First-principles data

N + Ca system (two neutral atoms in free space), CM-frame energies, classical scattering off the repulsive wall of the lowest electronic state found
functional: scalar-relativistic ωB97M-V
remark: not checked against measurements; the basis may hold a barely bound electron too tightly
momentum-transfer cross section (at 300 eV): 1.17 Å²
momentum-transfer cross section (at 1000 eV): 0.512 Å²
momentum-transfer cross section (at 3000 eV): 0.202 Å²

Sr + Hg system (two neutral atoms in free space), CM-frame energies, classical scattering off the repulsive wall of the lowest electronic state found
functional: scalar-relativistic LDA
remark: not checked against measurements
momentum-transfer cross section (at 100 eV): 5.38 Å²
momentum-transfer cross section (at 300 eV): 3.44 Å²
momentum-transfer cross section (at 1000 eV): 1.98 Å²
momentum-transfer cross section (at 3000 eV): 1.09 Å²

an isolated pair of neutral Nb and Cd atoms, lowest electronic state found, classical scattering by the repulsive part of the potential, by centre-of-mass energy
functional: scalar-relativistic ωB97M-V
remark: not checked against measurements
momentum-transfer cross section (at 100 eV): 5.07 Å²
momentum-transfer cross section (at 300 eV): 3.19 Å²
momentum-transfer cross section (at 1000 eV): 1.82 Å²
momentum-transfer cross section (at 3000 eV): 0.982 Å²

Si + Ag system (two neutral atoms in free space), CM-frame energies, classical scattering off the repulsive wall of the lowest electronic state found
functional: scalar-relativistic MP2
remark: not checked against measurements; less sure, as one determinant describes the pair poorly
momentum-transfer cross section (at 300 eV): 2.30 Å²
momentum-transfer cross section (at 1000 eV): 1.17 Å²
momentum-transfer cross section (at 3000 eV): 0.560 Å²

Ru + Cs system (two neutral atoms in free space), CM-frame energies, classical scattering off the repulsive wall of the lowest electronic state found
functional: scalar-relativistic MP2
remark: not checked against measurements
momentum-transfer cross section (at 100 eV): 5.37 Å²
momentum-transfer cross section (at 300 eV): 3.53 Å²
momentum-transfer cross section (at 1000 eV): 1.99 Å²
momentum-transfer cross section (at 3000 eV): 1.08 Å²

Al + Zr system (two neutral atoms in free space), CM-frame energies, classical scattering off the repulsive wall of the lowest electronic state found
functional: scalar-relativistic LDA
remark: not checked against measurements
momentum-transfer cross section (at 100 eV): 3.79 Å²
momentum-transfer cross section (at 300 eV): 2.15 Å²
momentum-transfer cross section (at 1000 eV): 1.03 Å²
momentum-transfer cross section (at 3000 eV): 0.486 Å²

Te + Tl system (two neutral atoms in free space), CM-frame energies, classical scattering off the repulsive wall of the lowest electronic state found
functional: scalar-relativistic Hartree-Fock
remark: not checked against measurements
momentum-transfer cross section (at 100 eV): 6.04 Å²
momentum-transfer cross section (at 300 eV): 4.00 Å²
momentum-transfer cross section (at 1000 eV): 2.34 Å²
momentum-transfer cross section (at 3000 eV): 1.30 Å²

an isolated pair of neutral Re and Pt atoms, lowest electronic state found, classical scattering by the repulsive part of the potential, by centre-of-mass energy
functional: scalar-relativistic LDA
remark: not checked against measurements
momentum-transfer cross section (at 100 eV): 5.23 Å²
momentum-transfer cross section (at 300 eV): 3.62 Å²
momentum-transfer cross section (at 1000 eV): 2.21 Å²
momentum-transfer cross section (at 3000 eV): 1.30 Å²

an isolated pair of neutral Na and Zn atoms, lowest electronic state found, classical scattering by the repulsive part of the potential, by centre-of-mass energy
functional: scalar-relativistic Hartree-Fock
remark: not checked against measurements
momentum-transfer cross section (at 100 eV): 2.81 Å²
momentum-transfer cross section (at 300 eV): 1.65 Å²
momentum-transfer cross section (at 1000 eV): 0.774 Å²
momentum-transfer cross section (at 3000 eV): 0.354 Å²

O + Y system (two neutral atoms in free space), CM-frame energies, classical scattering off the repulsive wall of the lowest electronic state found
functional: scalar-relativistic CCSD(T)
remark: not checked against measurements
momentum-transfer cross section (at 100 eV): 2.58 Å²
momentum-transfer cross section (at 300 eV): 1.60 Å²
momentum-transfer cross section (at 1000 eV): 0.781 Å²

Zr + I system (two neutral atoms in free space), CM-frame energies, classical scattering off the repulsive wall of the lowest electronic state found
functional: scalar-relativistic MP2
remark: not checked against measurements; less sure, as one determinant describes the pair poorly
momentum-transfer cross section (at 100 eV): 5.78 Å²
momentum-transfer cross section (at 300 eV): 3.55 Å²
momentum-transfer cross section (at 1000 eV): 1.91 Å²
momentum-transfer cross section (at 3000 eV): 1.03 Å²

Si + Kr system (two neutral atoms in free space), CM-frame energies, classical scattering off the repulsive wall of the lowest electronic state found
functional: scalar-relativistic r2SCAN
remark: not checked against measurements
momentum-transfer cross section (at 100 eV): 3.90 Å²
momentum-transfer cross section (at 300 eV): 2.16 Å²
momentum-transfer cross section (at 1000 eV): 1.04 Å²
momentum-transfer cross section (at 3000 eV): 0.480 Å²

an isolated pair of neutral V and W atoms, lowest electronic state found, classical scattering by the repulsive part of the potential, by centre-of-mass energy
functional: scalar-relativistic PBE0
remark: not checked against measurements
momentum-transfer cross section (at 100 eV): 3.82 Å²
momentum-transfer cross section (at 300 eV): 2.55 Å²
momentum-transfer cross section (at 1000 eV): 1.49 Å²
momentum-transfer cross section (at 3000 eV): 0.811 Å²

Ar + Ta system (two neutral atoms in free space), CM-frame energies, classical scattering off the repulsive wall of the lowest electronic state found
functional: scalar-relativistic LDA
remark: not checked against measurements
momentum-transfer cross section (at 100 eV): 4.24 Å²
momentum-transfer cross section (at 300 eV): 2.59 Å²
momentum-transfer cross section (at 1000 eV): 1.38 Å²
momentum-transfer cross section (at 3000 eV): 0.716 Å²

Al + Si system (two neutral atoms in free space), CM-frame energies, classical scattering off the repulsive wall of the lowest electronic state found
functional: scalar-relativistic CCSD(T)
remark: not checked against measurements
momentum-transfer cross section (at 100 eV): 2.66 Å²
momentum-transfer cross section (at 300 eV): 1.42 Å²
momentum-transfer cross section (at 1000 eV): 0.644 Å²
momentum-transfer cross section (at 3000 eV): 0.253 Å²

Na + Cs system (two neutral atoms in free space), CM-frame energies, classical scattering off the repulsive wall of the lowest electronic state found
functional: scalar-relativistic PBE0
remark: not checked against measurements
momentum-transfer cross section (at 100 eV): 3.97 Å²
momentum-transfer cross section (at 300 eV): 2.27 Å²
momentum-transfer cross section (at 1000 eV): 1.13 Å²

Fe + Pb system (two neutral atoms in free space), CM-frame energies, classical scattering off the repulsive wall of the lowest electronic state found
functional: scalar-relativistic LDA
remark: not checked against measurements
momentum-transfer cross section (at 100 eV): 4.71 Å²
momentum-transfer cross section (at 300 eV): 2.99 Å²
momentum-transfer cross section (at 1000 eV): 1.66 Å²
momentum-transfer cross section (at 3000 eV): 0.916 Å²

S + Sc system (two neutral atoms in free space), CM-frame energies, classical scattering off the repulsive wall of the lowest electronic state found
functional: scalar-relativistic LDA
remark: not checked against measurements
momentum-transfer cross section (at 100 eV): 3.21 Å²
momentum-transfer cross section (at 300 eV): 1.92 Å²
momentum-transfer cross section (at 1000 eV): 0.871 Å²
momentum-transfer cross section (at 3000 eV): 0.382 Å²

Zn + Se system (two neutral atoms in free space), CM-frame energies, classical scattering off the repulsive wall of the lowest electronic state found
functional: scalar-relativistic CCSD(T)
remark: not checked against measurements
momentum-transfer cross section (at 100 eV): 3.68 Å²
momentum-transfer cross section (at 300 eV): 2.34 Å²
momentum-transfer cross section (at 1000 eV): 1.33 Å²
momentum-transfer cross section (at 3000 eV): 0.679 Å²

Mg + Bi system (two neutral atoms in free space), CM-frame energies, classical scattering off the repulsive wall of the lowest electronic state found
functional: scalar-relativistic Hartree-Fock
remark: not checked against measurements
momentum-transfer cross section (at 100 eV): 4.22 Å²
momentum-transfer cross section (at 300 eV): 2.55 Å²
momentum-transfer cross section (at 1000 eV): 1.31 Å²
momentum-transfer cross section (at 3000 eV): 0.646 Å²

an isolated pair of neutral Cl and Kr atoms, lowest electronic state found, classical scattering by the repulsive part of the potential, by centre-of-mass energy
functional: scalar-relativistic CCSD(T)
remark: not checked against measurements
momentum-transfer cross section (at 100 eV): 4.11 Å²
momentum-transfer cross section (at 300 eV): 2.40 Å²
momentum-transfer cross section (at 1000 eV): 1.14 Å²

Br + Re system (two neutral atoms in free space), CM-frame energies, classical scattering off the repulsive wall of the lowest electronic state found
functional: scalar-relativistic PBE0
remark: not checked against measurements
momentum-transfer cross section (at 100 eV): 4.89 Å²
momentum-transfer cross section (at 300 eV): 3.16 Å²
momentum-transfer cross section (at 1000 eV): 1.78 Å²
momentum-transfer cross section (at 3000 eV): 0.989 Å²

Y + Sn system (two neutral atoms in free space), CM-frame energies, classical scattering off the repulsive wall of the lowest electronic state found
functional: scalar-relativistic Hartree-Fock
remark: not checked against measurements
momentum-transfer cross section (at 100 eV): 5.51 Å²
momentum-transfer cross section (at 300 eV): 3.36 Å²
momentum-transfer cross section (at 1000 eV): 1.85 Å²
momentum-transfer cross section (at 3000 eV): 0.983 Å²

Zn + Ta system (two neutral atoms in free space), CM-frame energies, classical scattering off the repulsive wall of the lowest electronic state found
functional: scalar-relativistic ωB97M-V
remark: not checked against measurements
momentum-transfer cross section (at 100 eV): 4.36 Å²
momentum-transfer cross section (at 300 eV): 2.78 Å²
momentum-transfer cross section (at 1000 eV): 1.60 Å²
momentum-transfer cross section (at 3000 eV): 0.903 Å²

Cu + Nb system (two neutral atoms in free space), CM-frame energies, classical scattering off the repulsive wall of the lowest electronic state found
functional: scalar-relativistic ωB97M-V
remark: not checked against measurements
momentum-transfer cross section (at 100 eV): 3.84 Å²
momentum-transfer cross section (at 300 eV): 2.43 Å²
momentum-transfer cross section (at 1000 eV): 1.38 Å²
momentum-transfer cross section (at 3000 eV): 0.742 Å²

B + Ne system (two neutral atoms in free space), CM-frame energies, classical scattering off the repulsive wall of the lowest electronic state found
functional: scalar-relativistic CCSD(T)
remark: not checked against measurements; less sure, as one determinant describes the pair poorly
momentum-transfer cross section (at 1000 eV): 0.246 Å²
momentum-transfer cross section (at 3000 eV): 0.0793 Å²

Si + Zr system (two neutral atoms in free space), CM-frame energies, classical scattering off the repulsive wall of the lowest electronic state found
functional: scalar-relativistic r2SCAN
remark: not checked against measurements
momentum-transfer cross section (at 100 eV): 3.86 Å²
momentum-transfer cross section (at 300 eV): 2.27 Å²
momentum-transfer cross section (at 1000 eV): 1.08 Å²
momentum-transfer cross section (at 3000 eV): 0.512 Å²

an isolated pair of neutral Rh and Cs atoms, lowest electronic state found, classical scattering by the repulsive part of the potential, by centre-of-mass energy
functional: scalar-relativistic PBE0
remark: not checked against measurements
momentum-transfer cross section (at 100 eV): 5.26 Å²
momentum-transfer cross section (at 300 eV): 3.51 Å²
momentum-transfer cross section (at 1000 eV): 2.01 Å²
momentum-transfer cross section (at 3000 eV): 1.09 Å²

Ne + Cu system (two neutral atoms in free space), CM-frame energies, classical scattering off the repulsive wall of the lowest electronic state found
functional: scalar-relativistic MP2
remark: not checked against measurements; less sure, as one determinant describes the pair poorly; far from CCSD(T), as second order isn't enough
momentum-transfer cross section (at 100 eV): 2.59 Å²
momentum-transfer cross section (at 300 eV): 1.48 Å²
momentum-transfer cross section (at 1000 eV): 0.698 Å²
momentum-transfer cross section (at 3000 eV): 0.323 Å²

Sc + Te system (two neutral atoms in free space), CM-frame energies, classical scattering off the repulsive wall of the lowest electronic state found
functional: scalar-relativistic PBE0
remark: not checked against measurements
momentum-transfer cross section (at 100 eV): 4.84 Å²
momentum-transfer cross section (at 300 eV): 2.90 Å²
momentum-transfer cross section (at 1000 eV): 1.46 Å²
momentum-transfer cross section (at 3000 eV): 0.736 Å²

Cl + Hg system (two neutral atoms in free space), CM-frame energies, classical scattering off the repulsive wall of the lowest electronic state found
functional: scalar-relativistic PBE0
remark: not checked against measurements
momentum-transfer cross section (at 100 eV): 4.36 Å²
momentum-transfer cross section (at 300 eV): 2.71 Å²
momentum-transfer cross section (at 1000 eV): 1.48 Å²
momentum-transfer cross section (at 3000 eV): 0.758 Å²

an isolated pair of neutral Mn and Y atoms, lowest electronic state found, classical scattering by the repulsive part of the potential, by centre-of-mass energy
functional: scalar-relativistic PBE0
remark: not checked against measurements
momentum-transfer cross section (at 100 eV): 3.63 Å²
momentum-transfer cross section (at 300 eV): 2.35 Å²
momentum-transfer cross section (at 1000 eV): 1.33 Å²
momentum-transfer cross section (at 3000 eV): 0.675 Å²